(001)-oriented B1 InN surface, 4.7 Å film by DFT (LDA) => density of states within about 0.2 eV of the Fermi level 0.102 states/eV per atom
monoclinic In3Ga3As4PSb in #6 by HSE03 (remark: doubtful: it includes the strain energy of another functional's geometry) => energy of mixing from In3Ga3As5Sb and In3Ga3P5Sb in the Pm structure 4.263 meV/atom
(001)-oriented rock salt PbSe surface in #225, 18.5 Å film by DFT (r2SCAN) (remark: doubtful: it includes the strain energy of another functional's geometry) => surface energy 0.22 J/m2
(010)-oriented monoclinic TaNbP2 surface in #7, 14.1 Å film by rev-vdW-DF2 => work function 4.24 eV